Computed values

1. hexagonal V4GaC2P [P-6m2, No. 187]: r2SCAN meta-GGA mean Bader charge on vanadium atoms 1.30 e, mean Bader charge on gallium atoms -0.62 e, mean Bader charge on carbon atoms -1.76 e, mean Bader charge on phosphorus atoms -1.07 e
2. monoclinic ordered PdTe1.6Se0.4 [Cm, No. 8]: r2SCAN+rVV10 ωp 4.41 eV, √⟨v_F²⟩ 6.31 ×10⁵ m/s, ρ0 × λ 17.3 ×10⁻¹⁶ Ω m², minimum unscreened plasma frequency 4.03 eV, highest plasma frequency ωp in any direction 4.75 eV, resistivity scaling figure of merit ρλ for the best axis 15.6 ×10⁻¹⁶ Ω m²